Simulation summary

Calculations on alpha-Bi₄Rh with r²SCAN+DMFT at 600 K with a fixed double counting yield a magnetic-ion character at the poorer band edge in DMFT, set to 0 if gapless or if a wide band determines the gap of 0.00 %.
Calculations on tetragonal AsAuBi₂Th₄(211) surface (P4/mmm) with r²SCAN+rVV10 yield an E_surf of 1.0 J m-2.
With r2SCAN, we obtain for orthorhombic AuO₄Ta (Pbcm) a total magnetic moment per atom of 0.0 μB per atom.
With the RPA on formation and cohesion (on r²SCAN's orbitals), we obtain for Ti5CN4 (I4/m) (remark: from hcp Ti) a formation energy E_f at the RPA level of -1.62 eV/atom.
Calculations on orthorhombic Cu₃Li₅Na₆SnTe₉(601) surface (C222₁) with r2SCAN (remark: may be polar) yield an E_surf of 0.3 J m-2.
With r2SCAN, we obtain for the (210) surface of TaMn (Pm-3m) (no spin) an E_surf of 3.7 J m-2.
With r2SCAN, we obtain for orthorhombic Co₆Cu₂Sb₈Ti₇ (Imm2) a formation energy of -0.5 eV/atom.
With a learned potential, on a structure that the potential relaxed and DFT didn't, we obtain for hexagonal HLaPt (P6₃/mmc) a volume after relaxation with a machine-learning interatomic potential instead of DFT of 18.29 Å^3/atom, a MLIP formation energy (MLIP-relaxed structure, no DFT relaxation) of -0.603 eV/atom and a ML-potential decomposition energy (negative if stable, structure relaxed by the potential and not by DFT) of 286 meV atom⁻¹.